Calculated properties

* Ca<sub>3</sub>NTe in Pm-3m, neutral calcium-site vacancy (VCa), supercell size: 40 atoms, reference: pure elements: PBEsol formation enthalpy 0.08 eV
* LaPd<sub>6</sub>Te<sub>2</sub> in Cm, neutral palladium-site vacancy (VPd) (next to 4 La and 8 Pd), supercell size: 36 atoms, reference: pure elements: SOGGA (remark: doubtful: it includes the strain energy of another functional's geometry) formation enthalpy 1.51 eV
* ordered ZnSe<sub>0.375</sub>Te<sub>0.625</sub> in Cm, neutral tellurium-site vacancy (VTe) (site 5 of 5), supercell size: 32 atoms, reference: pure elements: r2SCAN-L (remark: doubtful: it includes the strain energy of another functional's geometry) formation enthalpy 2.97 eV
* Ga3Al5P4As4 in R3m, neutral Al vacancy (site 3 of 5), 48-atom cell, from the pure elements: HSE06 (remark: doubtful: it includes the strain energy of another functional's geometry) formation enthalpy 5.62 eV
* Ti<sub>6</sub>CoSe<sub>2</sub> in P31m, neutral cobalt antisite on the selenium site (CoSe), supercell size: 27 atoms, reference: pure elements: HSE06 (remark: doubtful: it includes the strain energy of another functional's geometry) formation enthalpy 3.71 eV
* Ti<sub>4</sub>Zn in I4/mmm, neutral titanium-site vacancy (VTi) (next to 8 Ti and 4 Zn), supercell size: 25 atoms, chemical potential limit: Ti-rich: r²SCAN formation enthalpy 2.07 eV
* PdAu<sub>14</sub>In in Amm2, neutral hydrogen at an interstitial site (H<sub>i</sub>), supercell size: 32 atoms, reference: pure elements: r2SCAN+SOC (remark: doubtful: it includes the strain energy of another functional's geometry) formation enthalpy 0.63 eV
* In<sub>2</sub>GaN<sub>3</sub> in C222<sub>1</sub>, neutral native gallium interstitial (Ga<sub>i</sub>), supercell size: 24 atoms, reference: pure elements: r²SCAN formation enthalpy 6.00 eV
* Pd<sub>2</sub>CuIn in P4/mmm, neutral copper-site vacancy (VCu), supercell size: 32 atoms, reference: pure elements: AM05 (remark: doubtful: it includes the strain energy of another functional's geometry) formation enthalpy 1.14 eV
* InGa<sub>4</sub>Al<sub>3</sub>N<sub>8</sub> in Pm, neutral gallium antisite on the indium site (GaIn), supercell size: 64 atoms, reference: pure elements: r²SCAN formation enthalpy -1.70 eV
* SbVO<sub>4</sub> in I4<sub>1</sub>md, neutral vanadium antisite on the antimony site, supercell size: 24 atoms, reference: pure elements: HSE06 (remark: doubtful: it includes the strain energy of another functional's geometry) formation enthalpy -2.44 eV
* PbBi<sub>2</sub>S<sub>4</sub> in R-3m, neutral bismuth-site vacancy (VBi), supercell size: 28 atoms, reference: pure elements: PET-OMat-S (machine-learned potential) (remark: doubtful: it includes the strain energy of another functional's geometry) formation enthalpy 3.56 eV
* Mg<sub>4</sub>Ta<sub>3</sub>TiN<sub>8</sub> in R-3m, neutral titanium antisite on the magnesium site (TiMg) (site 1 of 2), supercell size: 32 atoms, reference: pure elements: AM05 (remark: doubtful: it includes the strain energy of another functional's geometry) formation enthalpy -1.30 eV
* Hf<sub>2</sub>BN in Cmcm, neutral hafnium-site vacancy (VHf) (5-fold site), supercell size: 32 atoms, reference: pure elements: LDA (remark: doubtful: it includes the strain energy of another functional's geometry) formation enthalpy 3.45 eV
* PtNb2S4Se2 in C2/m, neutral Nb vacancy, 27-atom cell, from the pure elements: PET-OMAD-S (machine-learned potential) (remark: doubtful: it includes the strain energy of another functional's geometry) formation enthalpy 6.25 eV
* TaWSSe3 in P-6m2, neutral Se vacancy (site 3 of 3), 36-atom cell, from the pure elements: HSE06 (remark: doubtful: it includes the strain energy of another functional's geometry) formation enthalpy 3.46 eV
* HfZr<sub>3</sub>CN<sub>3</sub> in Pm-3m, neutral nitrogen antisite on the carbon site (NC), supercell size: 32 atoms, reference: pure elements: vdW-DF-C09 (remark: doubtful: it includes the strain energy of another functional's geometry) formation enthalpy -2.35 eV
* In4GaAs3Sb2 in Cm, neutral As vacancy (site 3 of 3), 30-atom cell, from the pure elements: r²SCAN formation enthalpy 2.68 eV
* HCuOF in P2<sub>1</sub>/c, neutral oxygen-site vacancy (VO), supercell size: 32 atoms, reference: pure elements: HSE06 formation enthalpy 4.00 eV
* La<sub>2</sub>ZnO<sub>2</sub> in I4/mmm, neutral zinc-site vacancy (VZn), supercell size: 25 atoms, reference: pure elements: SOGGA11 (remark: doubtful: it includes the strain energy of another functional's geometry) formation enthalpy -0.91 eV
* HfIrAl<sub>5</sub> in P4/mmm, neutral hafnium antisite on the iridium site (HfIr), supercell size: 56 atoms, reference: pure elements: r2SCAN+rVV10 formation enthalpy 5.20 eV
* Zr2Ti6Si7Ge in Cm, neutral Ti vacancy (site 4 of 5), 32-atom cell, from the pure elements: HSE06 (remark: doubtful: it includes the strain energy of another functional's geometry) formation enthalpy 3.60 eV
* Hf<sub>2</sub>Nb<sub>2</sub>VC<sub>5</sub> in R-3m, neutral hafnium-site vacancy (v<sub>Hf</sub>), supercell size: 40 atoms, reference: pure elements: r²SCAN formation enthalpy 7.77 eV
* La<sub>3</sub>NPBi in P2<sub>1</sub>/m, neutral lanthanum-site vacancy (VLa) (5-fold site), supercell size: 24 atoms, reference: pure elements: PBEsol formation enthalpy 4.84 eV